{"compound": "lead-tin yellow type I (Pb2SnO4)", "space_group": "P42/mbc, tetragonal", "method": "r²SCAN", "atomic volume [Å^3/atom]": 17.6}
{"compound": "PdPt5Bi", "space_group": "P4/mmm, tetragonal", "method": "r²SCAN", "occupation n_4d per Pd atom": 9.2, "mean energy of the filled palladium 4d states measured from the Fermi level [eV]": -2.71, "occupation n_5d per Pt atom": 9.0, "mean energy of the filled platinum 5d states measured from the Fermi level [eV]": -3.03, "occupation n_6s per Bi atom": 1.8, "mean energy of the filled bismuth 6s states measured from the Fermi level [eV]": -11.39}
{"compound": "Sc3PSe2", "space_group": "Immm", "method": "r²SCAN", "reflectivity at 450 nm [%]": 25, "reflectivity at 550 nm [%]": 19, "reflectivity at 633 nm [%]": 19, "reflectivity at 650 nm [%]": 20}
{"compound": "ZrTaRu2Si2", "space_group": "Pm, monoclinic", "method": "r²SCAN", "⟨q_Bader⟩(Zr) [e]": 1.65, "⟨q_Bader⟩(Ta) [e]": 1.31, "⟨q_Bader⟩(Ru) [e]": -0.93, "⟨q_Bader⟩(Si) [e]": -0.55}
{"compound": "Sr2Mg2Bi3", "space_group": "C2/m, monoclinic", "method": "r2SCAN+rVV10", "distance to the convex hull [meV per atom]": 14, "cohesive energy [eV/atom]": 2.98, "crystallographic density D_x [g/cm3]": 6.16, "ΔE_f with SOC [eV/atom]": -0.795}
{"compound": "Mn3NiAs4", "space_group": "P2/m, monoclinic", "method": "r²SCAN", "zz component of the Ni electric-field-gradient tensor in its principal axis system [×10²¹ V/m²]": 1.28, "EFG asymmetry parameter η at the Ni site": 0.38, "abs(C_Q) for Ni [MHz]": 5.01, "Ni NQR frequency ν_NQR (highest line) [MHz]": 2.56}
{"compound": "Fe8Zn", "space_group": "I4/mmm, tetragonal", "method": "r²SCAN", "remark": "metallic, and in good metals electrons carry most of the heat", "B/G ratio": 2.95, "longitudinal wave velocity [km/s]": 5.47, "speed of sound (transverse waves) [km/s]": 2.64, "Debye-averaged speed of sound [km/s]": 2.97, "Θ_D [K]": 387, "minimum lattice thermal conductivity [W/m-K]": 1.1}
{"compound": "Rb5InPb8", "space_group": "R-3m, rhombohedral", "method": "r2SCAN shifted to the HSE06 gap + spin-orbit coupling", "ordinary-ray index of refraction at a wavelength of 589 nm": 2.42, "refractive index along the c axis at 589 nm": 3.93}
{"compound": "HfZrZn2", "space_group": "Fm-3m, cubic", "method": "r²SCAN", "⟨q_Bader⟩(Hf) [e]": 1.04, "⟨q_Bader⟩(Zr) [e]": 1.11, "⟨q_Bader⟩(Zn) [e]": -1.08}
{"compound": "BaSrNCl", "space_group": "R-3m", "method": "r2SCAN+rVV10", "E_form [eV/atom]": -1.70}
{"compound": "ZnNi2SbO6", "space_group": "R3, rhombohedral", "method": "r2SCAN+U", "density of states at the Fermi energy [per eV per atom]": 0.031}
{"compound": "V2P5O16", "space_group": "P2/c, monoclinic", "method": "r2SCAN+U", "zz component of the V electric-field-gradient tensor in its principal axis system [×10²¹ V/m²]": 6.31, "EFG asymmetry parameter η at the V site": 0.86, "abs(C_Q) for V [MHz]": 7.94, "V NQR frequency ν_NQR (highest line) [MHz]": 1.56}
{"compound": "BaV3(BO3)4", "space_group": "P1, triclinic", "method": "r2SCAN+U", "average volume of barium atoms by Bader partitioning [Å3]": 20.9, "average volume of vanadium atoms by Bader partitioning [Å3]": 7.8, "average volume of boron atoms by Bader partitioning [Å3]": 1.5, "average volume of oxygen atoms by Bader partitioning [Å3]": 13.3}
{"compound": "Dy2Mn3Cu9P7", "space_group": "P-6, hexagonal", "method": "r²SCAN", "total magnetic moment without the 4f contribution [μB per formula unit]": 0.00}
{"compound": "Sc4Pd2CuGa", "space_group": "R-3m", "method": "r²SCAN", "real part ε_1 of the complex permittivity for 633 nm light": -1.7, "imaginary dielectric function ε_2(633 nm)": 7.9}
{"compound": "C16H16O2", "space_group": "P21/c, monoclinic", "method": "r2SCAN+rVV10", "valence-band separation E_v1 − E_v2 [eV]": 0.00}